Relaxed structures from a DFT study of these cases:
- Fe on Ga's site with added H near the interface of Al2O3 on GaN(0001)
- Fe on Ga's site near the interface of Al2O3 on GaN(0001)

They can include metastable forms and reference structures, such as a clean host or a free molecule. Learned potentials proposed many of the starting structures, and made any amorphous part.

A periodic cell (Al52FeGa74H5N75O79), relaxed in r2SCAN:
286
Lattice="11.4785 0 0 -0.4415 11.47 0 -0.3313 -0.3754 23.6772" pbc="T T T"
N 7.868 5.51 0.036
N 0.799 10.099 0.029
N 8.746 2.47 0.104
N 2.53 4.023 0.069
N 10.957 4.8 0.12
N 6.973 8.562 0.143
N 6.55 0.185 0.214
N 0.339 1.702 0.176
N 4.756 6.275 0.164
N 1.688 7.074 0.241
N 3.913 9.375 0.183
N 10.051 7.844 0.286
N 9.16 10.899 0.278
Ga 5.173 1.498 0.654
Ga 2.161 2.212 0.682
Ga 7.362 3.752 0.67
Ga 4.317 4.48 0.744
Ga 2.552 10.64 0.73
Ga 8.309 0.745 0.844
Ga 10.48 3.024 0.763
Ga 1.228 5.258 0.796
Ga 9.582 6.018 0.803
Ga 6.563 6.761 0.769
Ga 3.485 7.58 0.806
Ga 0.348 8.368 0.824
Ga 5.684 9.842 0.809
Ga 10.972 11.352 0.785
Ga 8.693 9.094 0.883
N 5.209 1.463 2.642
N 2.116 2.228 2.65
N 10.51 2.991 2.713
N 7.408 3.748 2.67
N 4.315 4.504 2.707
N 1.233 5.285 2.739
N 6.54 6.802 2.729
N 3.442 7.57 2.742
N 5.672 9.871 2.743
N 2.557 10.641 2.698
N 10.964 11.393 2.726
N 8.301 0.708 2.77
N 9.623 6.035 2.754
N 0.364 8.347 2.757
N 8.738 9.104 2.804
Ga 3.449 0.975 3.291
Ga 0.362 1.715 3.346
Ga 5.654 3.235 3.324
Ga 3.896 9.36 3.327
Ga 6.522 0.201 3.356
Ga 8.737 2.501 3.366
Ga 2.554 3.999 3.353
Ga 10.95 4.766 3.387
Ga 7.853 5.516 3.361
Ga 4.772 6.287 3.352
Ga 1.676 7.065 3.397
Ga 10.075 7.821 3.399
Ga 6.973 8.582 3.401
Ga 0.802 10.128 3.381
Ga 9.192 10.899 3.394
N 3.452 0.999 5.248
N 6.532 0.195 5.308
N 0.358 1.712 5.299
N 8.75 2.483 5.322
N 5.658 3.247 5.287
N 2.544 4.01 5.312
N 10.95 4.766 5.341
N 7.864 5.535 5.314
N 4.767 6.305 5.306
N 1.664 7.071 5.346
N 10.089 7.832 5.349
N 6.986 8.598 5.344
N 3.909 9.352 5.277
N 0.824 10.135 5.325
N 9.204 10.893 5.337
Ga 2.625 10.677 5.786
Ga 5.209 1.472 5.933
Ga 4.321 4.515 5.92
Ga 6.54 6.808 5.95
Ga 3.436 7.577 5.944
Ga 5.659 9.879 5.949
Ga -0.063 -0.07 5.996
Ga 8.308 0.69 5.959
Ga 2.105 2.227 5.954
Ga 10.519 2.976 5.976
Ga 7.421 3.755 5.95
Ga 1.228 5.287 5.992
Ga 9.626 6.048 5.974
Ga 0.363 8.37 6.034
Ga 8.764 9.107 5.981
H 1.612 10.233 7.524
N 2.556 10.642 7.791
N -0.046 -0.106 7.926
N 8.295 0.667 7.911
N 5.156 1.443 7.882
N 2.084 2.22 7.917
N 10.517 2.958 7.938
N 7.412 3.744 7.9
N 4.309 4.516 7.865
N 9.615 6.044 7.924
N 6.537 6.819 7.894
N 3.416 7.573 7.894
N 8.761 9.098 7.93
N 5.612 9.884 7.897
N 1.211 5.289 7.964
N 0.367 8.416 7.994
Ga 6.509 0.202 8.544
Ga 8.736 2.451 8.536
Ga 5.628 3.236 8.496
Ga 2.56 3.998 8.538
Ga 4.764 6.303 8.486
Ga 6.977 8.623 8.514
Ga 3.849 9.343 8.527
Ga 3.391 0.962 8.562
Ga 0.338 1.653 8.617
Ga 10.902 4.758 8.581
Ga 7.847 5.538 8.556
Ga 1.649 7.106 8.598
Ga 10.094 7.825 8.601
Ga 9.231 10.881 8.572
Fe 0.735 10.163 8.942
N 5.616 3.243 10.421
N 4.769 6.317 10.409
N 6.978 8.663 10.446
N 6.471 0.244 10.489
N 3.372 0.895 10.514
N 8.729 2.444 10.475
N 2.592 3.957 10.502
N 7.796 5.522 10.519
N 3.835 9.373 10.464
N 9.205 10.882 10.531
N 0.334 1.613 10.628
N 10.866 4.731 10.558
N 1.684 7.008 10.583
N 10.051 7.731 10.559
N 0.761 9.923 10.791
Ga 7.378 3.707 11.043
Ga 1.216 5.196 11.01
Ga 5.62 9.919 11.049
Ga 10.465 2.914 11.138
Ga 4.366 4.55 11.063
Ga 6.5 6.866 11.069
Ga 3.472 7.581 11.086
Ga 8.767 9.102 11.097
Ga 8.264 0.661 11.169
Ga 5.128 1.508 11.151
Ga 2.107 2.195 11.201
Ga 2.52 10.585 11.23
Ga 9.515 6.001 11.276
Ga 0.307 8.163 11.334
Ga -0.549 11.261 11.359
H 8.28 0.609 12.705
O 1.092 5.016 12.845
O 6.58 7.389 12.834
O 4.781 1.922 12.928
O 7.306 3.36 12.868
O 4.763 4.771 12.909
O 3.879 7.51 12.886
O 9.071 8.969 12.933
O 5.321 9.999 12.866
O 1.824 2.437 13.044
O 10.383 2.99 13.08
O 9.022 6.128 13.139
O 2.549 10.85 13.109
O 0.2 7.827 13.23
O -0.305 10.757 13.169
Al 5.594 3.296 13.735
Al 8.138 7.674 13.666
Al 0.496 3.576 13.791
Al 5.291 8.388 13.803
Al 8.714 2.897 13.885
Al 4.029 6.066 13.909
Al 4.165 10.903 13.935
Al 0.834 6.353 13.967
Al 10.556 9.205 14.103
Al 1.125 11.148 14.332
Al 2.829 2.4 14.529
O 8.649 1.324 14.751
O -0.303 5.216 14.837
O 2.435 6.184 14.761
Al 9.33 5.733 14.916
O 6.957 8.624 14.856
O 5.527 0.477 15.011
O 4.115 3.585 14.992
O 4.251 9.427 14.97
O 5.077 6.857 15.06
O 9.627 7.624 15.113
O 0.424 0.788 15.22
O 3.038 0.753 15.233
O 6.644 2.975 15.219
O 8.962 4.015 15.183
O 0.71 9.629 15.246
O 9.434 10.245 15.253
Al 10.146 0.504 15.376
O 1.353 3.15 15.358
Al 7.018 1.174 15.591
O 7.522 5.942 15.659
Al 7.943 9.643 15.955
Al 6.493 7.319 16.126
Al 7.45 4.221 16.286
Al 4.491 0.851 16.5
Al 2.428 6.5 16.504
Al 0.618 1.989 16.65
Al -0.16 5.078 16.638
O 7.233 11.095 16.565
Al 4.333 3.964 16.72
Al 4.07 9.169 16.66
O 10.309 1.465 16.843
O 2.592 8.222 16.85
O 0.744 6.521 16.87
Al 0.973 9.09 16.896
O 9.728 5.831 16.97
Al 9.607 7.616 17.025
O 7.955 8.273 17.093
O 6.139 1.454 17.207
O 3.803 2.375 17.287
O 5.322 8.061 17.347
O 5.911 4.526 17.363
O 3.22 5.217 17.413
O 10.763 8.9 17.442
O 0.006 3.573 17.515
O 3.974 10.762 17.461
O 8.491 3.828 17.775
Al 9.534 2.463 18.036
Al 7.129 0.377 18.082
O 1.497 1.411 18.139
O 1.553 9.861 18.476
Al 9.054 5.368 18.699
O 8.478 1.191 18.767
Al 3.295 2.33 18.978
O 9.69 7.232 19.012
Al 5.069 7.686 19.062
Al 10.263 9.308 19.121
Al 1.526 -0.015 19.209
Al 5.888 4.645 19.191
O 5.898 10.802 19.256
O -0.636 11.027 19.311
Al 0.305 3.474 19.386
O 2.133 3.688 19.361
Al 2.924 5.331 19.371
O 4.645 6.019 19.415
O 1.666 6.65 19.449
O 3.744 8.819 19.427
O 8.675 10.13 19.351
Al 4.085 10.659 19.36
O 10.548 2.208 19.503
O 10.701 4.968 19.454
O 3.393 0.611 19.601
Al 9.854 0.506 19.678
O 4.808 3.28 19.67
O 7.528 5.217 19.703
Al 1.94 8.453 19.65
Al -0.201 6.675 19.819
O 6.497 8.1 19.934
Al 7.107 9.694 19.862
O 0.112 8.511 20.082
O 1.578 -0.272 21.136
O 6.732 2.093 21.339
O 0.531 3.627 21.311
O 3.042 5.154 21.3
O 3.976 10.63 21.323
O 9.32 0.637 21.411
O 3.402 2.297 21.545
O 5.805 4.782 21.531
O 2.039 8.656 21.47
Al 5.241 2.951 21.551
O 8.961 3.867 21.577
Al 7.601 5.141 21.647
O 10.787 6.327 21.56
O 7.238 9.766 21.632
Al 3.165 0.468 21.67
O 8.024 6.928 21.72
O 4.831 7.651 21.741
O 10.023 9.271 21.735
Al 0.475 9.599 21.761
Al 8.347 2.142 21.894
Al 2.233 3.657 21.856
Al 10.606 4.528 21.915
Al 6.634 8.075 21.884
Al 4.479 5.906 21.98
Al 3.666 9.011 22.006
Al 9.63 7.534 22.139
Al 8.761 10.485 22.139
H -0.019 1.307 22.832
H 6.26 -0.218 22.871
H 1.352 6.724 22.898
N 3.099 0.525 23.643
N 5.266 2.881 23.64

A periodic cell (Al52FeGa74H5N75O79, charge +1, net moment 1 μB), relaxed in r2SCAN:
286
Lattice="11.4785 0 0 -0.4415 11.47 0 -0.3313 -0.3754 23.6772" pbc="T T T"
N 7.86 5.502 0.039
N 0.793 10.092 0.038
N 8.736 2.464 0.103
N 2.523 4.012 0.077
N 10.951 4.794 0.123
N 6.533 0.175 0.227
N 0.333 1.695 0.186
N 4.746 6.268 0.171
N 6.96 8.557 0.151
N 3.902 9.367 0.191
N 1.682 7.068 0.255
N 10.045 7.837 0.292
N 9.151 10.894 0.283
Ga 5.156 1.489 0.665
Ga 2.158 2.201 0.69
Ga 7.351 3.743 0.667
Ga 4.31 4.471 0.747
Ga 2.543 10.632 0.738
Ga 8.293 0.74 0.836
Ga 10.469 3.018 0.756
Ga 1.222 5.248 0.797
Ga 9.573 6.01 0.799
Ga 6.554 6.753 0.769
Ga 3.48 7.576 0.817
Ga 0.34 8.363 0.83
Ga 5.667 9.832 0.821
Ga 10.963 11.344 0.787
Ga 8.681 9.086 0.876
N 5.178 1.448 2.661
N 2.112 2.212 2.664
N 10.493 2.988 2.709
N 7.391 3.737 2.673
N 4.305 4.495 2.713
N 1.226 5.273 2.745
N 6.529 6.792 2.732
N 2.537 10.628 2.711
N 10.946 11.387 2.735
N 8.276 0.704 2.764
N 9.61 6.027 2.754
N 3.435 7.567 2.76
N 0.353 8.34 2.773
N 8.719 9.093 2.802
N 5.645 9.86 2.763
Ga 3.427 0.945 3.331
Ga 0.349 1.721 3.328
Ga 5.638 3.22 3.326
Ga 6.5 0.193 3.356
Ga 8.722 2.494 3.358
Ga 2.547 3.984 3.352
Ga 10.939 4.761 3.378
Ga 7.839 5.504 3.355
Ga 4.764 6.275 3.351
Ga 1.672 7.051 3.39
Ga 10.056 7.812 3.383
Ga 6.953 8.571 3.397
Ga 3.867 9.362 3.365
Ga 0.789 10.125 3.385
Ga 9.16 10.892 3.366
N 6.504 0.185 5.31
N 3.412 0.938 5.304
N 0.34 1.73 5.283
N 8.736 2.477 5.319
N 5.641 3.222 5.293
N 2.538 3.99 5.318
N 10.942 4.767 5.337
N 7.854 5.521 5.313
N 4.764 6.287 5.309
N 10.068 7.823 5.349
N 6.965 8.589 5.345
N 3.859 9.359 5.33
N 9.152 10.889 5.312
N 1.662 7.056 5.354
N 0.765 10.132 5.35
Ga 11.347 -0.037 5.896
Ga 8.269 0.693 5.947
Ga 5.176 1.448 5.943
Ga 7.403 3.743 5.946
Ga 4.316 4.497 5.92
Ga 6.535 6.795 5.944
Ga 3.442 7.56 5.945
Ga 5.637 9.872 5.947
Ga 2.533 10.633 5.948
Ga 2.094 2.208 5.958
Ga 10.498 2.985 5.966
Ga 1.223 5.264 5.98
Ga 9.613 6.035 5.965
Ga 0.347 8.346 5.962
Ga 8.742 9.103 5.96
N 11.227 0.081 7.835
N 8.254 0.686 7.904
N 5.147 1.432 7.896
N 2.086 2.187 7.928
N 10.501 2.993 7.932
N 7.41 3.742 7.899
N 4.319 4.494 7.867
N 9.623 6.048 7.921
N 6.561 6.808 7.892
N 3.464 7.538 7.897
N 8.781 9.1 7.917
N 5.66 9.874 7.899
N 2.55 10.578 7.928
N 1.225 5.244 7.959
N 0.386 8.314 7.967
H -0.007 10.852 8.135
Ga 8.73 2.458 8.537
Ga 5.636 3.218 8.502
Ga 2.585 3.961 8.543
Ga 4.803 6.268 8.49
Ga 6.998 8.603 8.516
Ga 3.941 9.309 8.545
Ga 6.495 0.203 8.559
Ga 3.401 0.93 8.595
Ga 0.33 1.739 8.627
Ga 10.903 4.766 8.59
Ga 7.856 5.524 8.559
Ga 1.744 6.985 8.604
Ga 10.056 7.805 8.613
Ga 9.124 10.895 8.573
Fe 1.269 9.62 8.844
N 5.64 3.235 10.427
N 4.802 6.299 10.412
N 7.012 8.651 10.447
N 6.495 0.237 10.505
N 3.404 0.897 10.542
N 8.748 2.438 10.475
N 2.615 3.946 10.504
N 7.829 5.519 10.521
N 3.888 9.348 10.486
N 9.227 10.872 10.51
N 0.353 1.62 10.612
N 10.887 4.73 10.563
N 1.723 6.987 10.584
N 10.089 7.74 10.554
N 0.831 9.957 10.596
Ga 7.4 3.705 11.05
Ga 1.239 5.174 11.027
Ga 4.391 4.537 11.076
Ga 6.529 6.854 11.08
Ga 3.518 7.559 11.103
Ga 8.789 9.1 11.105
Ga 5.668 9.909 11.078
Ga 8.288 0.662 11.181
Ga 5.158 1.509 11.175
Ga 2.131 2.189 11.211
Ga 10.477 2.914 11.152
Ga 2.604 10.591 11.247
Ga 9.542 5.999 11.292
Ga 0.351 8.161 11.315
Ga -0.505 11.258 11.273
H 8.331 0.579 12.712
O 6.6 7.384 12.836
O 4.782 1.932 12.942
O 7.32 3.348 12.868
O 4.789 4.771 12.912
O 1.116 5.001 12.853
O 3.898 7.5 12.898
O 9.093 8.951 12.925
O 5.342 9.995 12.884
O 1.836 2.423 13.041
O 10.398 2.988 13.081
O 9.047 6.121 13.14
O -0.219 10.684 13.06
O 2.573 10.813 13.1
O 0.24 7.818 13.19
Al 5.61 3.298 13.749
Al 8.155 7.665 13.678
Al 0.512 3.564 13.804
Al 5.311 8.379 13.821
Al 8.727 2.897 13.892
Al 4.05 6.055 13.925
Al 0.857 6.344 13.968
Al 4.179 10.893 13.961
Al 10.578 9.191 14.09
Al 1.138 11.132 14.309
Al 2.86 2.384 14.518
O 8.656 1.322 14.746
O -0.28 5.206 14.838
O 2.452 6.179 14.765
Al 9.351 5.727 14.927
O 6.976 8.621 14.855
O 5.546 0.477 15.016
O 4.129 3.589 14.99
O 4.268 9.418 14.983
O 5.099 6.853 15.065
O 9.656 7.622 15.102
O 3.058 0.723 15.205
O 0.418 0.775 15.164
O 6.661 2.975 15.223
O 8.979 4.011 15.186
O 0.708 9.615 15.225
O 9.446 10.246 15.211
Al 10.146 0.503 15.374
O 1.38 3.125 15.355
Al 7.035 1.174 15.599
O 7.54 5.943 15.652
Al 7.966 9.642 15.947
Al 6.512 7.318 16.137
Al 7.463 4.222 16.29
Al 4.511 0.842 16.509
Al 2.438 6.499 16.509
Al 0.635 1.977 16.636
Al -0.145 5.079 16.646
O 7.264 11.097 16.565
Al 4.342 3.962 16.723
Al 4.082 9.164 16.674
O 10.332 1.459 16.834
O 2.602 8.222 16.841
O 0.749 6.535 16.858
Al 0.977 9.079 16.886
O 9.739 5.826 16.958
Al 9.623 7.611 17.03
O 7.973 8.272 17.084
O 6.156 1.446 17.212
O 3.814 2.365 17.275
O 5.921 4.527 17.361
O 3.223 5.209 17.414
O 5.336 8.055 17.355
O 10.764 8.909 17.432
O 0.02 3.566 17.508
O 3.986 10.759 17.466
O 8.506 3.824 17.773
Al 9.556 2.46 18.03
Al 7.149 0.37 18.087
O 1.518 1.388 18.111
O 1.554 9.85 18.468
Al 9.059 5.363 18.7
O 8.497 1.191 18.762
Al 3.296 2.319 18.966
O 9.695 7.223 18.999
Al 5.072 7.679 19.07
Al 10.271 9.314 19.115
Al 1.535 -0.025 19.201
Al 5.889 4.64 19.192
O 5.908 10.798 19.259
O -0.629 11.028 19.305
Al 0.311 3.476 19.388
O 2.136 3.676 19.357
O 10.708 4.966 19.445
Al 2.926 5.321 19.377
O 4.645 6.013 19.418
O 1.668 6.644 19.446
O 3.746 8.816 19.426
O 8.681 10.126 19.358
Al 4.095 10.656 19.369
O 10.567 2.203 19.498
O 3.395 0.605 19.603
Al 9.866 0.507 19.684
O 4.805 3.274 19.664
O 7.53 5.212 19.703
Al 1.942 8.448 19.65
Al -0.199 6.672 19.82
O 6.499 8.095 19.942
Al 7.114 9.688 19.87
O 0.11 8.507 20.079
O 1.58 -0.282 21.136
O 6.727 2.087 21.339
O 0.531 3.628 21.312
O 3.039 5.144 21.303
O 3.977 10.623 21.33
O 9.323 0.635 21.414
Al 5.235 2.943 21.548
O 5.801 4.774 21.533
O 2.036 8.647 21.473
O 3.402 2.29 21.553
O 8.959 3.862 21.578
Al 7.598 5.135 21.645
O 10.782 6.323 21.559
O 7.239 9.761 21.64
Al 3.163 0.46 21.672
O 8.02 6.923 21.728
O 4.827 7.644 21.745
O 10.025 9.267 21.743
Al 0.473 9.593 21.763
Al 8.342 2.137 21.891
Al 2.232 3.647 21.861
Al 10.604 4.524 21.916
Al 6.629 8.071 21.888
Al 4.474 5.899 21.984
Al 3.661 9.004 22.011
Al 9.627 7.53 22.142
Al 8.762 10.482 22.14
H -0.019 1.298 22.841
H 6.233 -0.232 22.882
H 1.349 6.721 22.912
N 3.089 0.514 23.65
N 5.257 2.869 23.649

A periodic cell (Al52FeGa74H5N75O79, charge +1, net moment 1 μB), relaxed in r2SCAN:
286
Lattice="11.4785 0 0 -0.4415 11.47 0 -0.3313 -0.3754 23.6772" pbc="T T T"
N 7.867 5.505 0.038
N 0.8 10.094 0.038
N 8.746 2.465 0.11
N 2.53 4.015 0.07
N 10.957 4.792 0.126
N 6.973 8.558 0.148
N 6.551 0.18 0.22
N 0.34 1.693 0.187
N 4.755 6.269 0.165
N 1.687 7.068 0.248
N 3.912 9.37 0.185
N 10.051 7.838 0.294
N 9.162 10.895 0.285
Ga 5.172 1.493 0.653
Ga 2.162 2.205 0.684
Ga 7.361 3.746 0.666
Ga 4.317 4.473 0.74
Ga 2.553 10.634 0.731
Ga 8.309 0.74 0.846
Ga 10.48 3.015 0.766
Ga 1.229 5.249 0.795
Ga 9.58 6.01 0.801
Ga 6.562 6.756 0.765
Ga 3.486 7.575 0.803
Ga 0.348 8.363 0.828
Ga 5.681 9.836 0.807
Ga 10.973 11.343 0.792
Ga 8.692 9.09 0.883
N 5.206 1.455 2.645
N 2.114 2.217 2.659
N 10.512 2.978 2.723
N 7.409 3.738 2.671
N 4.313 4.496 2.707
N 1.233 5.273 2.742
N 6.538 6.794 2.729
N 3.442 7.563 2.744
N 5.668 9.864 2.746
N 2.555 10.633 2.705
N 10.964 11.381 2.742
N 8.301 0.699 2.778
N 9.621 6.024 2.757
N 0.363 8.339 2.77
N 8.735 9.097 2.811
Ga 3.45 0.964 3.297
Ga 5.652 3.228 3.318
Ga 2.555 3.987 3.35
Ga 4.77 6.278 3.346
Ga 3.893 9.354 3.328
Ga 6.519 0.193 3.352
Ga 0.363 1.704 3.35
Ga 8.735 2.493 3.364
Ga 10.949 4.755 3.383
Ga 7.847 5.507 3.354
Ga 1.68 7.051 3.384
Ga 10.068 7.809 3.388
Ga 6.967 8.573 3.396
Ga 0.808 10.12 3.384
Ga 9.189 10.89 3.394
N 6.529 0.187 5.308
N 3.452 0.979 5.256
N 0.359 1.689 5.324
N 8.75 2.474 5.327
N 5.657 3.243 5.283
N 2.543 3.994 5.316
N 10.948 4.748 5.343
N 7.856 5.526 5.31
N 4.763 6.296 5.305
N 1.666 7.051 5.345
N 6.979 8.59 5.344
N 3.903 9.342 5.282
N 10.079 7.815 5.352
N 0.823 10.117 5.351
N 9.202 10.882 5.355
Ga 2.625 10.656 5.825
Ga 5.211 1.47 5.926
Ga 7.418 3.747 5.946
Ga 4.321 4.506 5.916
Ga 6.534 6.798 5.943
Ga 3.439 7.569 5.934
Ga 5.653 9.874 5.945
Ga -0.069 -0.089 5.977
Ga 8.298 0.687 5.953
Ga 2.116 2.211 5.957
Ga 10.516 2.961 5.978
Ga 1.226 5.266 5.983
Ga 9.616 6.023 5.961
Ga 0.36 8.335 5.974
Ga 8.75 9.091 5.974
N 2.707 10.743 7.792
N 8.285 0.671 7.91
N 5.211 1.489 7.876
N 2.095 2.201 7.928
N 10.527 2.928 7.946
N 7.423 3.744 7.899
N 4.306 4.518 7.865
N 9.592 5.996 7.915
N 6.527 6.815 7.892
N 3.404 7.583 7.89
N 8.742 9.082 7.929
N 5.612 9.889 7.897
H 1.685 10.778 7.855
N 1.203 5.27 7.96
N 0.295 8.298 7.967
N -0.526 11.328 7.976
Ga 8.735 2.45 8.546
Ga 5.648 3.262 8.503
Ga 2.564 3.991 8.539
Ga 4.756 6.305 8.486
Ga 6.95 8.616 8.517
Ga 3.86 9.347 8.535
Ga 6.504 0.21 8.551
Ga 3.487 1.029 8.586
Ga 0.359 1.661 8.649
Ga 10.896 4.735 8.586
Ga 7.825 5.525 8.562
Ga 1.675 7.052 8.595
Ga 10 7.747 8.601
Ga 9.141 10.873 8.59
Fe 0.432 9.94 8.805
N 5.617 3.256 10.429
N 4.758 6.326 10.408
N 6.96 8.67 10.447
N 6.466 0.253 10.496
N 3.389 0.926 10.523
N 8.728 2.447 10.482
N 2.588 3.972 10.498
N 7.791 5.532 10.523
N 3.823 9.378 10.461
N 9.19 10.88 10.535
N 0.332 1.62 10.634
N 10.861 4.737 10.559
N 1.675 7.026 10.569
N 10.034 7.738 10.55
N 0.755 9.986 10.622
Ga 1.21 5.205 11.013
Ga 7.378 3.716 11.054
Ga 4.365 4.56 11.072
Ga 6.489 6.871 11.079
Ga 3.47 7.59 11.094
Ga 8.74 9.103 11.11
Ga 5.608 9.93 11.065
Ga 8.251 0.672 11.188
Ga 5.137 1.526 11.177
Ga 2.113 2.211 11.204
Ga 10.46 2.924 11.154
Ga 2.527 10.615 11.194
Ga 9.508 6.002 11.292
Ga 0.292 8.183 11.305
Ga -0.566 11.284 11.349
H 8.283 0.596 12.719
O 1.097 5.025 12.841
O 6.57 7.402 12.836
O 4.762 1.941 12.947
O 7.307 3.358 12.871
O 4.772 4.785 12.91
O 3.872 7.523 12.886
O 9.066 8.96 12.93
O 5.297 10.022 12.871
O 1.829 2.445 13.032
O 10.39 2.999 13.084
O 9.022 6.13 13.143
O -0.272 10.71 13.111
O 2.527 10.832 13.066
O 0.211 7.836 13.183
Al 8.126 7.672 13.677
Al 5.599 3.31 13.75
Al 0.509 3.584 13.8
Al 5.28 8.413 13.813
Al 8.717 2.908 13.896
Al 4.035 6.079 13.912
Al 0.842 6.366 13.96
Al 4.129 10.935 13.953
Al 10.551 9.19 14.105
Al 1.124 11.125 14.316
Al 2.86 2.386 14.501
O 8.66 1.331 14.748
O -0.285 5.222 14.837
O 2.439 6.191 14.756
Al 9.341 5.741 14.926
O 6.955 8.64 14.854
O 5.551 0.483 15.011
O 4.126 3.589 14.988
O 4.234 9.447 14.973
O 5.075 6.878 15.061
O 9.643 7.634 15.104
O 3.077 0.714 15.177
O 0.43 0.772 15.197
O 6.66 2.983 15.22
O 8.969 4.027 15.185
O 0.7 9.603 15.227
O 9.436 10.254 15.228
O 1.382 3.127 15.344
Al 10.151 0.511 15.382
Al 7.035 1.181 15.597
O 7.525 5.958 15.648
Al 7.95 9.653 15.95
Al 6.495 7.332 16.129
Al 7.454 4.234 16.287
Al 4.518 0.849 16.504
Al 2.438 6.51 16.5
Al 0.636 1.997 16.641
Al -0.146 5.104 16.646
O 7.257 11.109 16.57
Al 4.333 3.966 16.719
Al 4.075 9.18 16.665
O 10.328 1.488 16.832
O 0.743 6.569 16.846
O 2.605 8.227 16.844
Al 0.968 9.061 16.886
O 9.732 5.84 16.957
Al 9.608 7.624 17.034
O 7.959 8.281 17.084
O 6.155 1.46 17.211
O 3.807 2.367 17.269
O 5.912 4.533 17.357
O 3.213 5.215 17.407
O 5.328 8.071 17.351
O 10.753 8.917 17.436
O 0.043 3.593 17.504
O 3.986 10.77 17.467
O 8.5 3.836 17.771
Al 9.538 2.467 18.034
Al 7.141 0.381 18.089
O 1.516 1.404 18.121
O 1.549 9.851 18.465
Al 9.056 5.373 18.7
O 8.491 1.196 18.767
Al 3.291 2.322 18.962
O 9.689 7.23 19.003
Al 5.071 7.688 19.065
Al 10.272 9.325 19.118
Al 1.536 -0.021 19.199
Al 5.887 4.645 19.189
O 5.907 10.806 19.261
O -0.628 11.038 19.306
Al 0.312 3.486 19.381
O 2.139 3.684 19.361
O 10.706 4.974 19.442
Al 2.924 5.331 19.373
O 4.644 6.02 19.411
O 1.664 6.65 19.441
O 3.745 8.822 19.43
O 8.683 10.136 19.361
Al 4.095 10.662 19.368
O 10.562 2.216 19.492
O 3.394 0.608 19.602
Al 1.94 8.453 19.648
Al 9.866 0.516 19.685
O 4.808 3.275 19.66
O 7.529 5.216 19.701
Al -0.203 6.678 19.822
O 6.5 8.102 19.937
Al 7.115 9.696 19.868
O 0.109 8.512 20.08
O 1.582 -0.279 21.136
O 6.734 2.09 21.341
O 0.533 3.633 21.309
O 3.042 5.153 21.299
O 3.98 10.629 21.328
O 9.33 0.64 21.417
Al 5.241 2.945 21.543
O 5.804 4.777 21.528
O 2.038 8.649 21.471
O 3.407 2.294 21.551
O 8.962 3.865 21.578
Al 7.601 5.137 21.643
O 10.784 6.324 21.561
O 7.244 9.765 21.639
Al 3.165 0.465 21.67
O 8.024 6.925 21.724
O 4.833 7.648 21.742
O 10.029 9.269 21.746
Al 0.477 9.596 21.764
Al 8.349 2.14 21.896
Al 2.235 3.653 21.853
Al 10.607 4.525 21.919
Al 6.635 8.074 21.884
Al 4.48 5.902 21.979
Al 3.666 9.007 22.003
Al 9.63 7.532 22.144
Al 8.767 10.485 22.142
H -0.02 1.295 22.842
H 6.261 -0.223 22.876
H 1.348 6.719 22.904
N 3.098 0.52 23.648
N 5.267 2.874 23.643
